DFT results

RbF3 (I4/mcm) by PBE0 → theoretical least direct gap 5.59 eV, density 3.16 g/cm³, energy above competing phases 82 meV/atom